Within r²SCAN, Ca₂RhCuIn in Imm2 is found to have a real relative permittivity (n² − k²) at 633 nm of -3.7 and an ε″(633 nm) of 15.

Hf₂Ga in P6₃/mmc was studied in r²SCAN, where its real relative permittivity (n² − k²) at 633 nm equals 3.9 and its ε″(633 nm) equals 19.

ZrTi2Rh2In3 in Amm2 was studied in r²SCAN, where its real relative permittivity (n² − k²) at 633 nm equals -1.3 and its ε″(633 nm) equals 22.

Within r²SCAN, AgAu3 in P63/mmc is found to have a real relative permittivity (n² − k²) at 633 nm of -13 and an ε″(633 nm) of 3.4.

Within r²SCAN, LaNiAs₂ in I-4m2 is found to have a real relative permittivity (n² − k²) at 633 nm of 3.8 and an ε″(633 nm) of 15.

VMoCoPt in Pmmm was studied in r²SCAN, where its real relative permittivity (n² − k²) at 633 nm equals -1.3 and its ε″(633 nm) equals 33.

Ba₂AgAu₆Si in R-3m was studied in r²SCAN, where its real relative permittivity (n² − k²) at 633 nm equals -4.1 and its ε″(633 nm) equals 12.

MnCu₄Au₅ in P4/mmm was studied in r²SCAN, where its real relative permittivity (n² − k²) at 633 nm equals -11 and its ε″(633 nm) equals 8.0.